DFT results

With ωB97M-V//ωB97X-D3(BJ), we obtain for gaseous WOCl (name: chlorooxotungsten) (remark: a ground state's spin is unsure) a change in the anion's energy on relaxing from the neutral's geometry of -0.09 eV.